{"compound": "tetragonal Rb₂KInF₆", "method": "r2SCAN", "strongest infrared line wavenumber [cm-1]": 449, "IR intensity of the most intense mode [km/mol]": 511, "sum of infrared (IR) band intensities [km/mol]": 1572, "max. polar LO freq. [cm-1]": 492}
{"compound": "Cd1 Cu2 Se3 Sn1 Te1", "space_group": "Cm, No. 8", "system": "positive charge carriers (holes)", "method": "r2SCAN+SOC", "remark": "The undoped crystal's own electrons and holes change the coefficient by 10 μV/K or more up to 10¹⁹ per cm³ at 300 K, up to 10²⁰ at 600 K and up to 10²⁰ at 900 K, and the second set's often at heavier doping and lower temperature too. Those values, of which some even have their sign reversed, hang on the gap, and on giving electrons and holes the same relaxation time. r2SCAN usually makes a gap too narrow. HSE06 gives these bands a gap of 0.53 eV", "peak τ-scaled power factor σS²/τ at 300 K [×10¹⁰ W/(m K² s)]": 9.9, "peak τ-scaled power factor σS²/τ at 600 K [×10¹⁰ W/(m K² s)]": 33, "peak τ-scaled power factor σS²/τ at 900 K [×10¹⁰ W/(m K² s)]": 56}
{"compound": "Mn1 O7 P2", "space_group": "P2₁, No. 4", "system": "calculated at 300 K", "method": "r2SCAN+U", "median free path ℓ of the phonons that carry heat [nm]": 29, "median speed of heat-carrying phonons [km/s]": 3.5, "median phonon lifetime (heat-carrying modes) [ps]": 7.6}
{"compound": "orthorhombic SiP", "system": "calculated at 600 K", "method": "r2SCAN+rVV10", "κ_ph ∥ a [W m⁻¹ K⁻¹]": 39, "lattice thermal conductivity along the b axis [W m⁻¹ K⁻¹]": 14, "LTC along the c-axis [W m⁻¹ K⁻¹]": 1.5}